First-principles data

- La2AlCd (space group P4/mmm): HSE06 elastic tensor component C13 41.61 GPa, elastic tensor component C33 69.38 GPa, elastic tensor component C44 42.29 GPa, Poisson's ratio (Voigt–Reuss–Hill average) 0.262, polycrystalline longitudinal elastic wave velocity vl 3.768 km/s, transverse sound velocity vt of the polycrystalline aggregate 2.139 km/s
- CaPd2Sb (space group R-3m, #166): PBEsol elastic tensor component C13 26.57 GPa, elastic tensor component C33 46.19 GPa, elastic tensor component C44 18.51 GPa, Drude plasma energy ħω_p averaged over directions 5.218 eV, Drude plasma frequency for light polarized in the basal plane 5.949 eV, (ρλ)_avg over directions 13.64 10⁻¹⁶ Ω m²
- BaMnP (space group P4/nmm, #129): PBEsol elastic tensor component C13 14.07 GPa, elastic tensor component C33 36.51 GPa, elastic tensor component C44 3.72 GPa, largest local spin magnetic moment μ_spin 1.522 Bohr magnetons, Poisson's ratio (Voigt–Reuss–Hill average) 0.300
- CdAlAsTe (space group R3m, #160): PBEsol elastic tensor component C13 34.20 GPa, elastic tensor component C33 105.8 GPa, elastic tensor component C44 20.04 GPa, Poisson's ratio (Voigt–Reuss–Hill average) 0.309, polycrystalline longitudinal elastic wave velocity vl 4.077 km/s, transverse sound velocity vt of the polycrystalline aggregate 2.142 km/s
- Cs2AuF (space group R-3m, #166): PBEsol elastic tensor component C13 13.81 GPa, elastic tensor component C33 29.09 GPa, elastic tensor component C44 11.35 GPa, Poisson's ratio (Voigt–Reuss–Hill average) 0.329, polycrystalline longitudinal elastic wave velocity vl 2.039 km/s, transverse sound velocity vt of the polycrystalline aggregate 1.029 km/s
- Ag2ZnI4 (space group P-42m, #111): PBEsol elastic tensor component C13 17.05 GPa, elastic tensor component C33 25.07 GPa, elastic tensor component C44 12.02 GPa, Poisson's ratio (Voigt–Reuss–Hill average) 0.331, polycrystalline longitudinal elastic wave velocity vl 2.256 km/s, transverse sound velocity vt of the polycrystalline aggregate 1.133 km/s
- AlGeTe3 (space group P-31m, #162): LDA elastic tensor component C13 10.36 GPa, elastic tensor component C33 29.10 GPa, elastic tensor component C44 6.40 GPa, Poisson's ratio (Voigt–Reuss–Hill average) 0.269
- Hf2AgIn (space group P4/mmm, #123): HISS elastic tensor component C13 90.58 GPa, elastic tensor component C33 150.8 GPa, elastic tensor component C44 68.75 GPa, Poisson's ratio (Voigt–Reuss–Hill average) 0.321, polycrystalline longitudinal elastic wave velocity vl 3.823 km/s, transverse sound velocity vt of the polycrystalline aggregate 1.964 km/s
- Ti2WAl (space group P4/mmm): r2SCAN elastic tensor component C13 105.3 GPa, elastic tensor component C33 222.3 GPa, elastic tensor component C44 87.84 GPa, Poisson's ratio (Voigt–Reuss–Hill average) 0.281, polycrystalline longitudinal elastic wave velocity vl 5.720 km/s, transverse sound velocity vt of the polycrystalline aggregate 3.158 km/s
- W2IrNi (space group P4/mmm, #123): PBEsol elastic tensor component C13 240.8 GPa, elastic tensor component C33 449.6 GPa, elastic tensor component C44 198.7 GPa, Poisson's ratio (Voigt–Reuss–Hill average) 0.296, polycrystalline longitudinal elastic wave velocity vl 5.306 km/s, transverse sound velocity vt of the polycrystalline aggregate 2.854 km/s
- Ba4N2FCl (space group R-3m, #166): HSE06 elastic tensor component C13 29.30 GPa, elastic tensor component C33 76.14 GPa, elastic tensor component C44 20.18 GPa, Poisson's ratio (Voigt–Reuss–Hill average) 0.298, polycrystalline longitudinal elastic wave velocity vl 3.808 km/s, transverse sound velocity vt of the polycrystalline aggregate 2.042 km/s
- Al6BAs7 (space group R3m, #160): PBEsol elastic tensor component C13 41.11 GPa, elastic tensor component C33 160.1 GPa, elastic tensor component C44 36.62 GPa, Poisson's ratio (Voigt–Reuss–Hill average) 0.271, Vickers hardness (empirical model) 6.196 GPa, polycrystalline longitudinal elastic wave velocity vl 5.835 km/s
- CaSnSeO6 (space group P312): LDA elastic tensor component C13 62.70 GPa, elastic tensor component C33 129.0 GPa, elastic tensor component C44 51.02 GPa, Poisson's ratio (Voigt–Reuss–Hill average) 0.289, polycrystalline longitudinal elastic wave velocity vl 6.247 km/s, transverse sound velocity vt of the polycrystalline aggregate 3.401 km/s
- MgBeHg2Te4 (space group I-42m, #121): PBEsol elastic tensor component C13 36.63 GPa, elastic tensor component C33 53.77 GPa, elastic tensor component C44 23.66 GPa, Poisson's ratio (Voigt–Reuss–Hill average) 0.329, polycrystalline longitudinal elastic wave velocity vl 3.228 km/s, transverse sound velocity vt of the polycrystalline aggregate 1.630 km/s
- CaS2 (space group I4/mcm): PBEsol elastic tensor component C13 26.12 GPa, elastic tensor component C33 107.3 GPa, elastic tensor component C44 34.88 GPa, Poisson's ratio (Voigt–Reuss–Hill average) 0.241, polycrystalline longitudinal elastic wave velocity vl 6.283 km/s, transverse sound velocity vt of the polycrystalline aggregate 3.669 km/s
- SrCa2Sb2 (space group P-3m1, #164): r2SCAN elastic tensor component C13 22.61 GPa, elastic tensor component C33 39.91 GPa, elastic tensor component C44 25.46 GPa, Poisson's ratio (Voigt–Reuss–Hill average) 0.263, polycrystalline longitudinal elastic wave velocity vl 3.934 km/s, transverse sound velocity vt of the polycrystalline aggregate 2.231 km/s